First-principles data

Compound, Case, Functional, Remark, Result
amorphous In-Ga-Zn oxide (In:Ga:Zn = 1:4:1), "O atom (of a hydroxyl; neighbours Zn at 1.90 Å (which has 4 O), Zn at 1.95 Å (4 O), Ga at 2.26 Å (5 O); H at 1.005 Å; 1.01 Å from the defect) at interstitial H (charge +1; as a hydroxyl; nearest metals Ga at 2.3 Å, Zn at 2.4 Å, Zn at 2.4 Å, Ga at 2.7 Å and Ga at 3.0 Å)", r2SCAN with half a core hole, such values missed their lab check; a learned potential made the glass, shift of the onset of the O K-edge absorption (relative to the same atom without the defect) 1.46 eV; shift of the centroid of the O K-edge absorption (relative to the same atom without the defect) 1.04 eV
amorphous InGaO_x (In/Ga = 1/5), "O atom (of a hydroxyl; neighbours Ga at 1.91 Å (which has 4 O), Ga at 1.95 Å (5 O); H at 0.992 Å; 0.99 Å from the defect) at interstitial H (charge +1; as a hydroxyl; nearest metals Ga at 2.3 Å, Ga at 2.5 Å, Ga at 2.6 Å, Ga at 2.7 Å and Ga at 2.9 Å)", r2SCAN with a full core hole, such values missed their lab check; a learned potential made the glass, shift of the onset of the O K-edge absorption (relative to the same atom without the defect) 1.62 eV; shift of the centroid of the O K-edge absorption (relative to the same atom without the defect) 0.75 eV
amorphous InGaZnO_x (In/Ga/Zn molar ratio 1/1/4), hydroxyl's O at interstitial H (charge +1), r2SCAN with half a core hole, such values missed their lab check; a learned potential made the glass; most sites include a lasting rearrangement of the glass, "shift of the onset of the O K-edge absorption (relative to the same atom without the defect, mean over the 4 sites where it's bonded to 1 Ga and 2 Zn) 1.92 eV; shift of the onset of the O K-edge absorption (relative to the same atom without the defect, mean over the 6 sites where it's bonded to 1 In and 2 Zn) 1.97 eV; shift of the onset of the O K-edge absorption (relative to the same atom without the defect, mean over the 5 sites where it's bonded to 3 Zn) 2.02 eV; shift of the centroid of the O K-edge absorption (relative to the same atom without the defect, mean over 23 sites) 1.34 eV; shift of the centroid of the O K-edge absorption (relative to the same atom without the defect, lowest of 23 sites) 0.92 eV; shift of the centroid of the O K-edge absorption (relative to the same atom without the defect, highest of 23 sites) 1.86 eV"
amorphous InGaO_x (In/Ga = 1/2), "O atom (neighbours Ga at 1.80 Å (which has 4 O), Ga at 1.87 Å (5 O), In at 2.19 Å (6 O); 2.49 Å from the defect) at an O vacancy (charge +2; the missing O was bonded to 2 In and 2 Ga; nearest metals In at 2.1 Å, Ga at 2.4 Å, Ga at 2.5 Å, In at 2.5 Å and Ga at 3.6 Å)", LAK with a full core hole on r2SCAN geometries, such values missed their lab check; a learned potential made the glass, shift of the onset of the O K-edge absorption (relative to the same atom without the defect) -0.39 eV; shift of the centroid of the O K-edge absorption (relative to the same atom without the defect) -0.37 eV
amorphous GaZnO_x (Ga/Zn = 1/2), "O atom (neighbours Zn at 1.83 Å (which has 3 O), Zn at 1.90 Å (4 O), Zn at 1.98 Å (4 O); 2.98 Å from the defect) at an O vacancy (charge +2; the missing O was bonded to 4 Zn; nearest metals Zn at 1.9 Å, Zn at 2.1 Å, Zn at 2.4 Å, Zn at 3.0 Å and Zn at 3.3 Å)", r2SCAN with half a core hole, such values missed their lab check; a learned potential made the glass, shift of the onset of the O K-edge absorption (relative to the same atom without the defect) -0.53 eV; shift of the centroid of the O K-edge absorption (relative to the same atom without the defect) -0.04 eV
low-density amorphous InGaZnO₄ (5.53 g/cm³), "O atom (neighbours Ga at 1.82 Å (which has 4 O), Zn at 1.95 Å (4 O), Ga at 1.96 Å (3 O); 3.04 Å from the defect) at an O vacancy (charge 0; the missing O was bonded to 1 In and 2 Ga; nearest metals Ga at 1.5 Å, In at 1.7 Å, Ga at 2.5 Å, Zn at 3.3 Å and In at 3.4 Å)", r2SCAN with a full core hole, such values missed their lab check; a learned potential made the glass, shift of the onset of the O K-edge absorption (relative to the same atom without the defect) -0.82 eV; shift of the centroid of the O K-edge absorption (relative to the same atom without the defect) 0.39 eV
amorphous InGaZnO_x (In/Ga/Zn molar ratio 2/1/2), "O atom (neighbours Ga at 1.81 Å (which has 4 O), Zn at 2.01 Å (3 O), In at 2.43 Å (6 O), In at 2.51 Å (6 O); 3.15 Å from the defect) at an O vacancy (charge 0; the missing O was bonded to 3 In and 1 Zn; nearest metals In at 1.7 Å, Zn at 1.8 Å, In at 2.1 Å, In at 2.6 Å and Zn at 3.5 Å)", r2SCAN with a full core hole, such values missed their lab check; a learned potential made the glass, shift of the onset of the O K-edge absorption (relative to the same atom without the defect) -0.23 eV; shift of the centroid of the O K-edge absorption (relative to the same atom without the defect) -0.40 eV
amorphous GaZnO_x (Ga/Zn = 1/1), "O atom (neighbours Ga at 1.85 Å (which has 4 O), Ga at 1.92 Å (4 O), Ga at 2.01 Å (5 O), Zn at 2.22 Å (4 O); 2.58 Å from the defect) at an O vacancy (charge +2; the missing O was bonded to 1 Ga and 3 Zn; nearest metals Ga at 2.1 Å, Zn at 2.2 Å, Zn at 2.2 Å, Zn at 2.2 Å and Ga at 3.0 Å)", r2SCAN with a full core hole, such values missed their lab check; a learned potential made the glass; includes a lasting rearrangement of the glass, shift of the onset of the O K-edge absorption (relative to the same atom without the defect) 0.14 eV; shift of the centroid of the O K-edge absorption (relative to the same atom without the defect) -0.54 eV
amorphous InGaZnO_x (In/Ga/Zn molar ratio 1/1/2), "O atom (neighbours Ga at 1.94 Å (which has 4 O), Zn at 2.00 Å (4 O), Zn at 2.02 Å (3 O), Zn at 2.04 Å (4 O); 2.5 Å from the defect) at an O vacancy (charge 0; the missing O was bonded to 2 In and 2 Zn; nearest metals Zn at 1.6 Å, In at 1.9 Å, In at 2.4 Å, Zn at 2.6 Å and Ga at 3.3 Å)", r2SCAN with half a core hole, such values missed their lab check; a learned potential made the glass, shift of the onset of the O K-edge absorption (relative to the same atom without the defect) -0.32 eV; shift of the centroid of the O K-edge absorption (relative to the same atom without the defect) -0.26 eV
amorphous InZnO_x (In/Zn = 1/1), "O atom (neighbours Zn at 2.02 Å (which has 5 O), In at 2.17 Å (5 O), In at 2.18 Å (5 O), Zn at 2.29 Å (4 O); 2.66 Å from the defect) at an O vacancy (charge 0; the missing O was bonded to 2 In and 2 Zn; nearest metals In at 1.7 Å, In at 2.0 Å, Zn at 2.1 Å, Zn at 2.5 Å and In at 3.6 Å)", r2SCAN with half a core hole, such values missed their lab check; a learned potential made the glass, shift of the onset of the O K-edge absorption (relative to the same atom without the defect) -0.16 eV; shift of the centroid of the O K-edge absorption (relative to the same atom without the defect) -0.31 eV
amorphous GaZnO_x (Ga/Zn = 5/1), "O atom (neighbours Ga at 1.89 Å (which has 4 O), Ga at 1.90 Å (4 O), Ga at 2.02 Å (5 O), Ga at 2.05 Å (5 O); 3.69 Å from the defect) at an O vacancy (charge +2; the missing O was bonded to 3 Ga; nearest metals Ga at 1.8 Å, Ga at 1.9 Å, Ga at 2.6 Å, Ga at 3.2 Å and Ga at 3.3 Å)", r2SCAN with half a core hole, such values missed their lab check; a learned potential made the glass; includes a lasting rearrangement of the glass, shift of the onset of the O K-edge absorption (relative to the same atom without the defect) 0.69 eV; shift of the centroid of the O K-edge absorption (relative to the same atom without the defect) -0.04 eV